DFT results

1. tetragonal Ag1 In4 La1 Mg1 (P4/mmm): DFT (LDA) formation energy -0.3 eV atom⁻¹